1. an isolated pair of neutral He and Ti atoms, lowest electronic state found, spin-unrestricted: scalar-relativistic r²SCAN spin-squared expectation value ⟨S²⟩ at 2 Å 6.00, spin-squared expectation value ⟨S²⟩ at 2.2 Å 6.00, spin-squared expectation value ⟨S²⟩ at 2.4 Å 6.00